Q: What does DFT-r2SCAN give for orthorhombic Nd₂NiO₄ (Cmce)?
A: The Neel point ignoring 4f magnetism is 235 K, the mean-field transition temperature T_MF without 4f moments is 535 K and the Weiss temperature neglecting the 4f magnetic moments is -491 K.